DFT results

Crystal, Symmetry, Method, Remark, Highest-frequency Γ mode without LO–TO splitting [cm⁻¹]
Nb2Ti4Co3, P-3m1, SevenNet-l3i5 (machine-learned potential), without LO-TO splitting, 250